Simulation summary

r2SCAN+rVV10 predicts that the polar Pca2₁ phase of HfO₂ with 3.12 cat.% Sr and compensating vacancies on 1.56% of O sites ((111) film, -2% biaxial strain, one Hf₃₁SrO₆₃ SQS) (remark: not checked against measurements) has a tr(ε^S)/3 (static, relative) of 20.1, a static dielectric constant normal to the film at fixed strain of 21.7, a one third of the trace of the optical dielectric tensor of 4.70, a clamped static relative permittivity along a (long axis) of 18.0, a b-axis static k value at fixed strain of 20.8 and a clamped static relative permittivity along the polar axis c of 21.5. LAK + Landauer transport gives the bcc Mo(001) / Al-terminated CsCl-type NiAl(001) junction (stacking from bottom to top, 4:5 coincidence cell, strain ≤ 0.8%, close-packed rows rotated by 27° from one crystal to the next) (remark: the same calculation in r2SCAN missed its lab check on sharp joins of pure metals; an idealized interface) a resistance-area product of 2.02 fΩ m², a mean probability of electron backscattering into the lower Mo for incidence from that side of 71.3 %, a ⟨R⟩ from the top NiAl side of 65.8 % and a ballistic Landauer conductance per unit area of 0.3395 ×10¹⁵ S/m². r²SCAN gives an O atom (bonded to 2 Ga and 1 Zn at 1.78 to 2.09 Å) in amorphous InGaZnO4 (cooled at 270 K/ps) (defect-free, quenched sample 1) (remark: such values missed their lab check; a learned potential made the glass) a ¹⁷O C_Q of 4.86 MHz and an electric field gradient asymmetry parameter of 0.34. ωB97M-V//ωB97X-D3(BJ) predicts that the gas-phase dissociation TaF4Cl⁻ → TaF3Cl⁻ + F (remark: not checked against measurements) has a ΔE of dissociation at 0 K of 5.41 eV. PBEsol ΔSCF on r2SCAN+rVV10 geometries gives a surface Si atom (bonded to 3 Si, and to Si of the adsorbate; level with the adsorbate-free surface's top heavy atom) beside the adsorbed product of the step Si-H* + Si(OEt)4 → Si-Si(OEt)3* + EtOH on H-covered Si(100)-p(2×1) with all dimers doubly occupied (one H per dimer Si) (surface coverage 0.85 nm⁻²) (remark: its lab check passed, but had no case like this; the product may have lower forms) a binding energy Eb of the silicon 2p3/2 level with respect to the vacuum level of the surface without adsorbates (calibrated to one measured line) of 104.00 eV and a silicon 2p3/2 core-electron binding energy shift (ΔCEBE) from the same level in the substrate of 0.01 eV. ωB97M-V/SMD//B3LYP-D4 gives H₃O⁺-assisted hydrolysis of Ga(OH)₂(H₂O)–PH₂ (a cluster mimicking GaP) at the Ga–P bond in water (no further explicit waters, etchant at 1 mol/L, hydrolysis) (remark: this method missed its lab check; includes the metal's uptake of water; the metal may hold too few waters; with so few waters the separated reactants lie too high, so the etchant seems too reactive) a ΔG(separated reactants → reactant complex) at 25 °C of -62.8 kJ/mol, a Gibbs energy of the first transition state relative to the separated reactants (2 H transfers, 25 °C) of 21.8 kJ/mol, a free energy of the intermediate with respect to the isolated reactants at 25 °C (bond unbroken, no new group on the metal center except water) of -44.6 kJ/mol, a free energy of the second transition state (Ga–P bond breaking) relative to the isolated reactants at 25 °C of -42.8 kJ/mol and a ΔG(separated reactants → product complex) at 25 °C of -46.0 kJ/mol. r²SCAN predicts that the Σ3 (10-10) twin boundary in corundum Al2O3 (remark: not checked against measurements) has a work of separation of 4.50 J/m². r²SCAN predicts that substitutional Sn on the Ru site at the Σ5(310)[001] symmetric tilt grain boundary of CsCl-type RuAl (areal solute density 3.55 atoms/nm²) has a d_min(Sn-Ru) of 2.59 Å, a d_min(Sn-Al) of 2.68 Å, a nearest-neighbor Sn-Sn distance (shortest) of 2.98 Å and an expansion normal to the boundary relative to the clean boundary of 0.27 Å. HSE06 predicts that aluminum on a lattice site (Al(C)) in cubic diamond (carbon) (charge 0, spin 1/2, about C3v symmetry, nucleus: C with 4 C at 1.53 to 1.55 Å, 2.34 Å from the atom with the most spin, mean of 3 alike) has a smallest-magnitude principal value of the ¹³C hyperfine tensor of 13.1 MHz, a principal ¹³C hyperfine coupling constant of intermediate magnitude of 13.3 MHz, an A(¹³C) principal value (largest in magnitude) of 31.9 MHz and a core-polarization correction to the ¹³C Fermi-contact hyperfine coupling of -6.42 MHz. LAK on r2SCAN geometries predicts that the 90 O atoms in amorphous In-Ga-Zn-O (In:Ga:Zn = 5:1:6) (pristine, quenched model 1) (remark: such values missed their lab check; a learned potential made the glass) has a mean absolute ¹⁷O quadrupolar coupling constant C_Q over all sites of 2.73 MHz, a mean absolute ¹⁷O quadrupolar coupling constant C_Q over the 17 sites coordinated by 3 metal atoms of 3.67 MHz and a mean absolute ¹⁷O quadrupolar coupling constant C_Q over the 72 sites coordinated by 4 metal atoms of 2.52 MHz. B2GP-PLYP-D3(BJ)//ωB97X-D3(BJ) predicts that the gas-phase dissociation AlCl(PH3) → AlCl + PH3 (remark: not checked against measurements) has a bond cleavage energy at 0 K of 0.13 eV. PBE0-D3(BJ)//ωB97X-D3(BJ) predicts that the gas-phase dissociative ionization e⁻ + Co(CO)2(NO)(NH3) → Co(CO)(NO)(NH3) + CO⁺ + 2 e⁻ (remark: not checked against measurements) has a thermochemical threshold Eth(0 K) of 15.25 eV.